Calculated properties

LiSnSbS4 (Imma, #74) by DFT (r2SCAN) => valence-band separation Ev1 − Ev2 0.06 eV